First-principles data

| Compound | Symmetry | Functional | Result |
|---|---|---|---|
| Cs2MgVCl6 | No. 164 | r2SCAN+U+rVV10 | first-neighbor distance r(Mg–Cl) 2.49 Å; first-neighbor distance r(V–Cl) 2.49 Å; first-neighbor distance r(Cs–Cl) 3.59 Å |
| NiGaGe | No. 216 | r2SCAN | first-neighbor distance r(Ni–Ga) 2.44 Å; first-neighbor distance r(Ni–Ge) 2.44 Å |
| Mg2ZnF6 | No. 164 | r2SCAN | first-neighbor distance r(Mg–F) 1.97 Å; first-neighbor distance r(Zn–F) 2.03 Å |
| CaIn2I8 | No. 12 | r2SCAN+rVV10 | first-neighbor distance r(In–I) 2.69 Å; first-neighbor distance r(Ca–I) 3.12 Å |
| SmCr2Si2 | I4/mmm | r2SCAN | dNN(Si–Si) 2.41 Å; first-neighbor distance r(Cr–Si) 2.50 Å; first-neighbor distance r(Sm–Si) 3.10 Å |
| Cs3Na3CdCl8 | No. 166 | r2SCAN+rVV10 | first-neighbor distance r(Cd–Cl) 2.67 Å; first-neighbor distance r(Na–Cl) 2.81 Å; first-neighbor distance r(Cs–Cl) 3.38 Å |
| SrCaCu2H6 | No. 15 | r2SCAN | first-neighbor distance r(Cu–H) 1.59 Å; first-neighbor distance r(Ca–H) 2.18 Å; first-neighbor distance r(Sr–H) 2.49 Å |
| C14H16CuN4O5 | No. 2 | r2SCAN+rVV10 | first-neighbor distance r(N–H) 1.01 Å; first-neighbor distance r(H–C) 1.08 Å; first-neighbor distance r(C–O) 1.26 Å; first-neighbor distance r(N–C) 1.32 Å; dNN(C–C) 1.38 Å; first-neighbor distance r(Cu–O) 1.96 Å |